First-principles data

Formula & Case & Functional & Remark & Result \\
\hline
reaction MoCp(CO)2(NO)* → MoCp(CO)2* + NO* on Mo(110) precovered with 11.4 O per nm² & slab cell with a surface area of 1.75 nm² & RPBE//rev-vdW-DF2 & the layer has a lower arrangement that the search missed; the layer rearranges into a higher form than its reference, and a lower one may exist & transition-state level on the energy profile, with the gas-phase reactant as zero 0.66 eV; ΔEa,app (covered − clean), with gas-phase reference states 3.62 eV \\
Ir(CH₂CHCH₂)(CO)₃* dissociation into Ir(CH₂CHCH₂)(CO)₂* and CO* on Ir(211) with 2.2 preadsorbed CH₂CHCH₂ per nm² & slab cell with a surface area of 1.82 nm² & r²SCAN+rVV10//rev-vdW-DF2 & the same calculation in rev-vdW-DF2 missed its lab check on clean surfaces' barriers & transition-state level on the energy profile, with the gas-phase reactant as zero -3.79 eV \\
RuCl₂(CO)₃* dissociation into RuCl₂(CO)₂* and CO* on Ru(0001) with 3.9 preadsorbed CH₃ per nm² & slab cell with a surface area of 1.02 nm² & r²SCAN+rVV10//rev-vdW-DF2 & the same calculation in rev-vdW-DF2 missed its lab check on clean surfaces' barriers & transition-state level on the energy profile, with the gas-phase reactant as zero -4.66 eV; ΔEa,app (covered − clean), with gas-phase reference states 0.57 eV \\